First-principles data

Calculations on carbon at an asymmetric Σ75 (3 -4 0)/(2 -11 10) grain boundary with a misorientation of 52.2° in CsCl-type NiAl (lowest configuration found in the search, areal density 4.88 solute atoms/nm²) with RPBE (remark: not checked against measurements; the solute changed the boundary's structure; a lower structure may exist) yield an average segregation energy per solute atom relative to the most stable site in bulk NiAl (negative if bound) of -1.69 eV.